crystal  space group  case  theory  remark  result
added In atom in a-LaAlO3  -  charge state q = +1, lowest-energy site per supercell, averaged over supercells  r²SCAN  this method missed its lab check; a learned potential made the glass  nearest-neighbour distance from In 2.15 angstrom
Ge  Fd-3m  substitutional In on the Ge site at the 90° Shockley partial dislocation, Burgers vector 1/6⟨112⟩, line along ⟨110⟩, glide plane (111), core structure: glide set, with the double-period reconstruction, one defect per 16.1 Å of line  r²SCAN  -  nearest-neighbor distance of In in bulk, q = -1 2.56 angstrom; net charge on the indium atom from Löwdin population analysis, for the bulk defect with total charge -1 0.05 e
Ta  Im-3m  substitutional In on the Ta site at the 1/2⟨111⟩ screw dislocation, slip vector 1/2⟨111⟩, line sense along ⟨111⟩, one defect per 8.5 Å of dislocation length  GGA-PBEsol  -  distance between In and its closest neighboring atom at the core 2.83 angstrom; net charge of In at the dislocation core from Löwdin population analysis -0.73 e; distance from the dislocation core center to the most stable site 3.0 angstrom; percentage excess in Voronoi volume at its preferred site in the pristine core 0.6 %
added In atom in a-Zr2Al2O7  -  charge state q = +2, lowest-energy site per supercell, averaged over supercells  r²SCAN  this method missed its lab check; a learned potential made the glass  nearest-neighbour distance from In 2.14 angstrom